compound	space group	system	functional	remark	result
Ir4Ni4Ge3Si5	Pm	+3.6% shear strain between [100] and [001]	GGA-PBE	-	near-Fermi-level density of states (DOS, window half-width ≈ 0.4 eV) 0.340 states/eV per atom
arsenic	-	2D slab	LDA	-	VBM depth below vacuum 5.14 eV
Ag2CrI6O18	R-3	-	PBE+U	-	formation enthalpy -0.87 eV atom⁻¹
SrSnSe2	R-3m	-	PET-OMat-S (machine-learned potential)	-	Voigt–Reuss–Hill shear modulus 25.50 GPa; Young's modulus E in the Hill approximation 64.06 GPa; elastic constant C11 74.00 GPa; elastic constant C12 22.91 GPa; elastic constant C13 32.88 GPa; elastic constant C33 69.16 GPa
Tl3ZnCl5	I4/mcm	-	PET-OMat-S (machine-learned potential)	without LO-TO splitting	top zone-centre optical mode 277 cm-1
ordered MgCl1.5Br0.5	P3m1	-	PBE+D3(BJ)	-	bulk modulus B 21 GPa
Ba2ZrTiO6	Fm-3m	-	GGA-PBE	without LO-TO splitting	top zone-centre optical mode 749 cm-1
Cd2MnFeF10	P21/c	-	r²SCAN	-	magnetization M 0.00 μB per atom
A-site-ordered spinel CuGaCr4S8	-	-2% [111] uniaxial strain	MACE-MPA-0 (machine-learned potential)	-	mean atomic volume 17.7 A^3/atom
NbVN2	Pmma	-	GGA-PBE	-	lattice parameter a 5.378 Å; b-axis lattice constant 2.899 Å; lattice parameter c 5.005 Å; density ρ 7.313 g/cm³; average nearest-neighbour interatomic distance 2.137 Å; shortest bond length from N to its first coordination sphere 2.129 Å
ordered W0.5Mo0.5S2	-	2D slab, under an in-plane biaxial strain of -1%	GFN1-xTB (tight binding)	doubtful	hole conductivity effective mass (directional harmonic mean) 0.841 m_0
ordered In0.25Al0.75Sb	Pmm2	-	GW (G0W0@PBEsol)	-	theoretical Eg^dir 1.251 eV
Cd2InGa3O8	R-3m	-	MACE-MPA-0 (machine-learned potential)	-	elastic constant C44 41.87 GPa
Ba2NbSnO6	P4/mmm	-	SevenNet-l3i5 (machine-learned potential)	-	Voigt–Reuss–Hill shear modulus 78.66 GPa; Young's modulus E in the Hill approximation 197.2 GPa; elastic constant C11 260.6 GPa; elastic constant C12 62.98 GPa; elastic constant C13 77.74 GPa; elastic constant C33 242.5 GPa
TiSnSe4	-	2D slab, under an in-plane biaxial strain of -0.75%	GGA-PBEsol	-	lowest optical phonon frequency at Γ (imaginary shown as negative) 18.82 cm-1
Pt5NiGe3Si	Amm2	-3% [100] uniaxial strain	r²SCAN	-	near-Fermi-level density of states (DOS, window half-width ≈ 0.2 eV) 0.405 states/eV per atom
ordered Al0.5In0.5	Fd-3m	-	GGA-PBE	-	near-Fermi-level density of states (DOS, window half-width ≈ 0.4 eV) 0.454 states/eV per atom
Si5Ge3	P-43m	-2.25% uniaxial strain along [110], other dimensions held	Tersoff (force field)	-	E_strained − E_unstrained 5.791 meV per atom; tension-positive uniaxial stress -3.982 GPa
YSc2InN4	Pmmm	(100) in-plane biaxial strain of +3%, no out-of-plane cell relaxation	GGA-PBEsol	-	theoretical Eg^dir 0.687 eV
ordered Ta0.75Nb0.25Ru	Pmmm	at 1.5 GPa	GGA-PBEsol	-	near-Fermi-level density of states (DOS, window half-width ≈ 0.2 eV) 0.838 states/eV per atom
Al4N3P	P-6m2	-	PBEsol+D3(BJ)	doubtful: it relaxed to a cell whose proportions differ from the given one's by over 8%	me* 0.18 m_0
cubic perovskite strontium stannate	-	+2% [111] uniaxial strain	TPSS	doubtful	hole conductivity effective mass (directional harmonic mean) 1.012 m_0
ordered CoGe0.5Si0.5	P21	+4.5% strain along [100], no Poisson relaxation	CHGNet 0.3.0 (machine-learned potential)	-	E_strained − E_unstrained 12.94 meV per atom; tension-positive uniaxial stress 6.529 GPa
ordered NbMoS0.5Se3.5	P3m1	(0001) in-plane biaxial strain of -1%	PBE+D3(BJ)	-	lattice parameter a 3.302 Å; lattice parameter c 25.16 Å; density ρ 6.730 g/cm³; average nearest-neighbour interatomic distance 2.532 Å; shortest bond length from Mo to its first coordination sphere 2.531 Å; maximum first-shell bond length around molybdenum 2.532 Å